## wurtzite GaN (space group P63mc, #186), N–Si complex (N(i)–Si(Ga)), charge +1, spin 1/2, about Cs symmetry, nucleus: Ga with 4 N at 1.90 to 1.92 Å, 1.9 Å from the atom with the most spin, mean of 2 alike
r²SCAN on HSE06 geometries results
remark: the isotropic part lacks core polarization; in a test radical the isotropic part was over 25% off the all-electron value
isotropic ⁶⁹Ga hyperfine coupling a: -83.9 MHz
axial ⁶⁹Ga hyperfine coupling b (A∥ = a + 2b): -2.27 MHz

## beta-Ga2O3 (space group C2/m, #12), Li–Be complex (Li(Ga)–Be(Ga)), charge -2, spin 1/2, on the Ga site with 4 O at a mean 1.84 Å and the Ga site with 6 O at a mean 2.00 Å, about C1 symmetry, nucleus: Ga with 4 O at 1.81 to 1.86 Å, 3.37 Å from the atom with the most spin
PBEsol on HSE06 geometries results
remark: the isotropic part lacks core polarization
isotropic ⁶⁹Ga hyperfine coupling a: -12.0 MHz
axial ⁶⁹Ga hyperfine coupling b (A∥ = a + 2b): 0.55 MHz

## cubic GaAs, vacancy–As complex (V(Ga)–As(Ga)), charge -2, spin 1/2, about Cs symmetry, nucleus: Ga with 4 As at 2.44 to 2.49 Å, 10.07 Å from the atom with the most spin
DD-PBE0 on HSE06 geometries results
remark: rough, as it's sensitive to the k-mesh; the isotropic part lacks core polarization
isotropic ⁶⁹Ga hyperfine coupling a: 42.5 MHz
axial ⁶⁹Ga hyperfine coupling b (A∥ = a + 2b): 1.99 MHz